First-principles data

According to harmonic transition-state theory on rev-vdW-DF2, the reaction H2* → 2 H* on Si-terminated CoSi2(111) precovered with 2.0 Co(Cp) per nm² (1.49 nm² cell) (remark: this method missed its lab check on clean surfaces' barriers) has a lg(k_fwd/s⁻¹) at 200 °C of 1.6, a lg(k_fwd/s⁻¹) at 300 °C of 3.2, a lg(k_fwd/s⁻¹) at 400 °C of 4.4, a log10 k_b (s⁻¹ per site, unit coverages) at 300 °C of 1.9 and a common logarithm of the reaction probability per surface collision from the gas phase at 300 °C, layer blocking not included of -9.4.
According to r2SCAN+rVV10 with PBEsol's Born charges and ε∞, SrTiO3 perovskite ((111) film clamped to the lattice of LaNiO3, space group C2/m, pseudocubic axes a ≤ b ≤ c, single domain at 0 K and fixed strain) (remark: this method missed its lab check; omits the quantum motion that keeps real SrTiO3 non-polar) has an effective dielectric constant perpendicular to the film plane over a ±1 MV/cm field range of 216, an out-of-plane polarization change ΔP_⊥ under an applied field of 1 MV/cm of 19.06 μC/cm2 and an out-of-plane energy storage density at 1 MV/cm of 7.39 J/cm³.
At the transition-state theory on rev-vdW-DF2//r2SCAN+rVV10 level, the reaction C4H12NOSi* + H* → C4H13NOSi at a full inhibitor layer of bis(dimethylamino)dimethylsilane (bound by SiMe2(NMe2)2 + H* → SiC4H12N* + C2H7N; 2.1 per nm²) on amorphous SiO2 with 4.1 OH per nm² (1.45 nm² cell) (remark: r2SCAN+rVV10 missed its lab check on layers' densities and losses; a lower path may exist; one patch of a glass that a learned potential made; the adsorbed product is no minimum; the loss may only thin the layer; the products lie above the transition state; the slab has a lower form) shows a log₁₀ of the net reaction rate per surface site (s⁻¹) at 150 °C, side reactions ignored of -6.0, a log₁₀ of the net reaction rate per surface site (s⁻¹) at 250 °C, side reactions ignored of -2.0, a log₁₀ of the net reaction rate per surface site (s⁻¹) at 350 °C, side reactions ignored of 0.6 and a log₁₀ of the net reaction rate per surface site (s⁻¹) at 450 °C, side reactions ignored of 2.5.
At the r2SCAN-D4//ωB97X-D3(BJ) level, the gas-phase ion-pair formation e⁻ + AgCl(NH3) → AgCl⁻ + NH3⁺ + e⁻ (remark: not checked against measurements) shows a thermochemical threshold E_th(0 K) of 9.63 eV.
According to LAK ΔSCF on r2SCAN geometries, an O atom (neighbours Zn at 1.91 Å (which has 4 O), Zn at 1.95 Å (3 O), Zn at 2.05 Å (4 O), In at 2.23 Å (5 O); 2.68 Å from the defect) at an O vacancy (charge 0; the missing O was bonded to 2 In, 1 Ga and 1 Zn; nearest metals Ga at 1.6 Å, In at 1.9 Å, Zn at 2.0 Å, In at 2.3 Å and In at 3.6 Å) in amorphous InGaZnO4 (cooled at 270 K/ps) (remark: not checked against measurements; a learned potential made the glass) has an O 1s chemical shift in binding energy, referenced to the average of all O sites in the defect-free film of 0.32 eV.
At the r²SCAN level, interstitial C next to interstitial H in diamond cubic Si (space group Fd-3m) (charge 0, C1 symmetry, local vibrational mode: the 7th highest of 7, mostly of atoms other than the defect's H and C) shows a kinetic energy distribution (KED) fraction for the C atom in the defect of 0.06.
At the optB88-vdW//rev-vdW-DF2 level, O adatom layer on NiAl(110) terminated by both Al and Ni atoms (0.94 nm² cell) (remark: not checked against measurements; the surface itself rearranges) shows a mean energy of formation per adsorbate from O2(g) at 10.7 per nm² of -3.63 eV, a mean energy of formation per adsorbate from O2(g) at 12.8 per nm² of -3.57 eV and a mean energy of formation per adsorbate from O2(g) at 13.8 per nm² of -3.50 eV.
At the r2SCAN + T-matrix and Boltzmann transport level, a substitutional Ga impurity at the Si site in beta-trisilicon tetranitride (space group P63/m) (charge -1, no free-carrier scattering, 1e20 defects/cm³) (remark: this method missed its lab check on dopants that give free carriers; the defect's scattering is probably a little low; this method makes the pure crystal's conductivity far too high) shows a mean phonon scattering rate at 2 THz due solely to defect-induced IFC changes of 0.18 ns⁻¹, a mean phonon scattering rate at 3 THz due solely to defect-induced IFC changes of 2.5 ns⁻¹, a mean phonon scattering rate at 4 THz due solely to defect-induced IFC changes of 4.0 ns⁻¹, a mean phonon scattering rate at 6 THz due solely to defect-induced IFC changes of 30 ns⁻¹, a mean phonon scattering rate at 8 THz due solely to defect-induced IFC changes of 90 ns⁻¹ and a mean phonon scattering rate at 12 THz due solely to defect-induced IFC changes of 86 ns⁻¹.